Compound  Symmetry  System  Functional  Remark  Semilocal EA [eV]  IE (semilocal DFT) [eV]  observed
PbZrO4  I41/a, no. 88  (001) facet  r2SCAN meta-GGA  -  5.35  7.40  -
PbAs2O6  P-31m, no. 162  (0001) facet  r2SCAN+rVV10  -  2.31  5.30  -
beta-tellurium trioxide  -  (21-31) facet  r2SCAN meta-GGA  -  5.58  7.62  -
Zn3BeO4  I-42m, no. 121  (110) facet  r2SCAN+rVV10  -  4.29  6.39  -
beta-magnesium orthosilicate  -  (001) facet  r2SCAN+rVV10  about 0.3 eV less on a face of like energy  1.76  7.34  -
Ba6PtTi5O18  P3m1, no. 156  (10-10) facet  r2SCAN+rVV10  about 1.7 eV more on a face of like energy  1.77  4.04  -
Er2SnI2  R-3m, no. 166  (0001) facet  r2SCAN+rVV10  4f levels left out  4.00  4.06  -
tin sesquioxide (Sn2O3)  R-3, no. 148  (0001) facet  r2SCAN+rVV10  -  2.69  5.42  -
Ca4Ta6O19  I23, no. 197  (100) facet  r2SCAN+rVV10  about 1.0 eV less on a face of like energy  4.50  7.80  -
BaAs2O6  C2/c, no. 15  (110) facet  r2SCAN+rVV10  about 1.1 eV more on a face of like energy  2.65  6.48  -
zinc-blende GaAs  F-43m  (110) surface  r2SCAN+rVV10  -  4.11  5.13  electron affinity = 4.07 eV (single crystal, (110) face, photoelectric threshold minus gap), ionisation energy = 5.47 eV (single crystal, (110) face, cleaved surface, photoelectric yield spectra)
NaInTe2  I4/mcm, no. 140  (100) facet  r2SCAN+rVV10  -  4.60  5.49  -